First-principles data

r2SCAN+rVV10//rev-vdW-DF2 gives the reaction NHNH* → 2 NH* on Mo/N-terminated β-Mo2N(001) (remark: the same calculation in rev-vdW-DF2 missed its lab check) an E<sub>a</sub> from the adsorbed reactant of 1.23 eV and a transition-state energy referenced to the vapor-phase reactant of -2.58 eV.
HSE06 predicts that one excess H2O in molecular or dissociated (2 OH) form in a-InGaZnO (In/Ga/Zn = 5/1/6) (at a site beside a void where it rests at charge 0 as a whole molecule, with O bonded to Zn at 2.05 Å, Zn at 2.29 Å) (remark: a learned potential made the glass; not checked against measurements, and a related check on crystals missed; one site in one model) has a ΔE(molecule → 2 OH) of 0.04 eV.
HSE06 + Boltzmann transport with a constant relaxation time predicts that Li<sub>2</sub>PtGa (F-43m, no. 216) (geometry optimized at the r²SCAN level) (remark: the same calculation in r2SCAN missed its lab check on Hall coefficients for a constant mean free path; the mean Hall coefficient's sign depends on the scattering that is assumed) has an ordinary low-field Hall coefficient R<sub>H</sub> at 295 K (negative for electrons) of 0.618 ×10⁻¹⁰ m³/C.
r2SCAN+rVV10 predicts that P21/c monoclinic Hf<sub>0.5</sub>Zr<sub>0.5</sub>O<sub>2</sub> with cation-site Y (6.25%) and anion-site F (3.12%) (cell and ions relaxed to zero stress, single Hf<sub>15</sub>Zr<sub>15</sub>Y<sub>2</sub>O<sub>62</sub>F<sub>2</sub> SQS cell) has an effective coordination of Y atoms of 6.8, an average first-shell bond length of Y of 2.247 angstrom, an effective coordination of Hf atoms of 6.7, an average first-shell bond length of Hf of 2.129 angstrom, an effective coordination of Zr atoms of 6.7 and an average first-shell bond length of Zr of 2.141 angstrom.
harmonic transition-state theory on optB88-vdW//rev-vdW-DF2 gives SiClF_ads → SiCl_ads + F_ads on silicon-terminated Mo<sub>5</sub>Si<sub>3</sub>(110) (remark: the same calculation in rev-vdW-DF2 missed its lab check on barriers) a log10 k<sub>fwd</sub> (s⁻¹) at 200 °C of 3.2, a log10 k<sub>fwd</sub> (s⁻¹) at 300 °C of 4.8, a log10 k<sub>fwd</sub> (s⁻¹) at 400 °C of 5.9 and a log10 k<sub>b</sub> (s⁻¹ per site, unit coverages) at 300 °C of 8.3.
r2SCAN predicts that an In atom (with a share of the trapped electrons; neighbours O at 2.18, 2.19, 2.23 and 2.56 Å; nearest metal In at 2.95 Å; 1.73 Å from the defect) at an O vacancy holding one H (charge -1; as H on metal; the missing O was bonded to 2 In and 1 Ga; nearest metals In at 1.7 Å, In at 1.8 Å, In at 2.1 Å, In at 3.0 Å and In at 3.6 Å) in a-InGaZnO (In:Ga:Zn = 4:1:1) (remark: a learned potential made the glass; it may ionize in a larger cell; metals trap two of the electrons, and in HSE06 such forms are almost never as stable as charge +1) has an increase in s-electron count within the atomic sphere relative to the same atom without the defect of 0.18.
DD-PBE0 predicts that F occupying the oxygen site in amorphous 1:4:1 In-Ga-Zn oxide (on a host O site, original nearest neighbours Ga (1.87 Å), Ga (2.10 Å) and In (2.18 Å)) (remark: a learned potential made the glass; not checked against measurements; one site in one model) has a reaction energy E<sub>r</sub> for occupying the vacant O site from ½F<sub>2</sub> (charge state going from 0 to +1, electron chemical potential at the CBM, negative if downhill) of -4.69 eV and a reaction energy E<sub>r</sub> for occupying the vacant O site from ½F<sub>2</sub> (charge state going from +2 to +1, electron chemical potential at the CBM, negative if downhill) of -5.00 eV.
transition-state theory on rev-vdW-DF2//r2SCAN+rVV10 gives the reaction O-H* + RuCpEt(CO)2 → O-RuEt(CO)2* + CpH (RuCpEt(CO)2 = dicarbonyl(cyclopentadienyl)(ethyl)ruthenium) at a full inhibitor layer of acetic acid (bound by AcOH + OH* → C2H3O2* + H2O; 0.7 per nm²) on model SiOCH: methylated a-SiO<sub>2</sub>, 2.8 Si-CH<sub>3</sub> nm⁻², 1.4 OH nm⁻² (1.45 nm² supercell, gas pressure 10 Pa) (remark: not checked against measurements; one patch of a glass that a learned potential made; the slab may have a lower form; with estimated vibrations) a k<sub>B</sub> T² d ln k/dT for the reaction from the adsorbed state at 250 °C of 1.63 eV, a log10[k(250 °C)/s⁻¹] for the adsorbed precursor state reacting of -3.3, a log10 of the rate constant of the reverse reaction in s⁻¹ at 250 °C of 11.3, an activation energy from the local Arrhenius slope for gaseous product desorption at 250 °C of 0.79 eV, a 250 °C desorption rate constant of the gaseous product, as log10(k/s⁻¹) of 9.9 and a log10 of the reactive sticking probability at 250 °C of -18.7.